First-principles data

formula & space group & case & functional & remark & mean phonon scattering rate at 0.5 THz due solely to defect-induced IFC changes [ns⁻¹] & mean phonon scattering rate at 1 THz due solely to defect-induced IFC changes [ns⁻¹] & mean phonon scattering rate at 1.5 THz due solely to defect-induced IFC changes [ns⁻¹] & mean phonon scattering rate at 2 THz due solely to defect-induced IFC changes [ns⁻¹] & mean phonon scattering rate at 3 THz due solely to defect-induced IFC changes [ns⁻¹] & mean phonon scattering rate at 4 THz due solely to defect-induced IFC changes [ns⁻¹] \\
\hline
ZnInGaO4 & R3m & Sb on Zn's site, ordered model, charge +2, 1 unpaired electron, no free-carrier scattering, 1e20 defects/cm³ & r²SCAN + T-matrix and Boltzmann transport & this method missed its lab check on dopants that give free carriers; the defect's scattering is probably a little low; leaves out scattering by the defect's spin or reorientation; the real, disordered material conducts heat much less well & 0.54 & 15 & 210 & 220 & 70 & 64 \\